Simulation summary

Calculations on the third transition state in the aqueous cleavage of the Si-N bond of Si(OH)3-NH2 (a cluster model of silicon nitride) by water (4 further explicit waters, in pure water, associative path; at this point: Si-N breaks) with B3LYP-D4/C-PCM yield a Si-N bond distance (bond to the leaving group) of 2.693 Å and a magnitude of the imaginary frequency ν‡ of 47 cm^-1. Calculations on pyridine adsorbed on amorphous-like RuO$_{2}$ layer on Ru(0001) with 3.8 surface OH per nm² (modelling Ru's native oxide) (supercell area of 1.57 nm²) with transition-state theory on r²SCAN+rVV10 (remark: not checked against measurements; includes a rearrangement of the surface; one patch of a glass that a learned potential made) yield an Arrhenius activation energy of molecular desorption at 250 °C of 1.58 eV, a lg(A/s⁻¹) for desorption of the undissociated molecule, T = 250 °C of 17.3, a log10(k$_{des}$/s⁻¹) for molecular desorption at 150 °C of -1.5, a log10(k$_{des}$/s⁻¹) for molecular desorption at 250 °C of 2.1, a log10(k$_{des}$/s⁻¹) for molecular desorption at 350 °C of 4.5 and a log10(k$_{des}$/s⁻¹) for molecular desorption at 450 °C of 6.3. Calculations on Nb_W with adjacent adsorbed H in monolayer 2H-WSe$_{2}$ without substrate with dielectric-dependent range-separated hybrid r²SCAN (remark: the same atoms are lower as another defect; such values missed their lab check) yield a transition level ε(0/-) measured from the VBM of 2.25 eV, a transition level ε(0/-) measured down from the CBM of 0.33 eV and a (0/-1) charge transition level relative to the vacuum level of -3.52 eV. With transition-state theory with Eckart tunneling on ωB97M-V//ωB97X-D3(BJ), we obtain for the vapor-phase oxidative addition (OA) step PtCl2(CO) + H2O → PtH(OH)Cl2(CO) (remark: this method missed its lab check on rates; may be far slower at low pressure; the pair may be trapped as a complex) a base-10 logarithm of the limiting high-pressure rate constant k$_{∞}$ in cm³ molecule⁻¹ s⁻¹ at 100 °C of -26.0, a base-10 logarithm of the limiting high-pressure rate constant k$_{∞}$ in cm³ molecule⁻¹ s⁻¹ at 200 °C of -23.4, a base-10 logarithm of the limiting high-pressure rate constant k$_{∞}$ in cm³ molecule⁻¹ s⁻¹ at 300 °C of -21.6 and a base-10 logarithm of the limiting high-pressure rate constant k$_{∞}$ in cm³ molecule⁻¹ s⁻¹ at 400 °C of -20.3.